SiI2(ads) → SiI(ads) + I(ads) on CoSi2(110) with mixed Co/Si termination; optB88-vdW//rev-vdW-DF2 (remark: the same calculation in rev-vdW-DF2 missed its lab check); E_TS relative to the gas-phase reactant: -2.34 eV
rupture of the Ti–O linkage of Ti(OSiH3)2(OH)–OSiH3 (a molecular model of titanium silicate) on reaction with H3PO4 in water, 3 further explicit waters, etchant at 1 mol/L, a path on which the metal first binds the new group; ωB97M-V/C-PCM//B3LYP-D4 (remark: this method missed its lab check; in ωB97M-V/SMD it lies below a neighboring minimum, so is no barrier from that side; includes the metal's uptake of water; the metal may hold too few waters; forms with a further bridge, which can be much lower, were left out); Gibbs free energy change from the isolated reactants to the second transition state (hydrogen transfer) at 25 °C: -20.3 kJ/mol
RuSi in Pm-3m, under a constant hydrostatic pressure of 8 GPa, in tension along [100], other stresses relaxed, stress and strain counted from the hydrostatic state; r2SCAN; strain perpendicular to both the pulling direction and [010] at 1% axial extension: -0.2 %; strain perpendicular to both the pulling direction and [010] at 2.5% axial extension: -0.5 %; strain perpendicular to both the pulling direction and [010] at 5% axial extension: -1.0 %; strain perpendicular to both the pulling direction and [010] at 7.5% axial extension: -1.7 %; strain perpendicular to both the pulling direction and [010] at 8.8% axial extension: -2.1 %
adsorbate-free Y2O3(111) in the bixbyite structure, Cl atom (bonded to 3 Y of the surface) of reacted HCl (split into Cl (on Y) and H (on O)), coverage 0.52 per nm²; r2SCAN ΔSCF on r2SCAN+rVV10 geometries (remark: its lab check passed, but had no case like this; other products may be lower); BE(Cl 2p3/2) relative to E_vac of the surface prior to adsorption (single-line experimental calibration): 203.38 eV